We ran r2SCAN+rVV10 on AgBaP [Cmcm] and found that its formation energy is -0.80 eV/atom.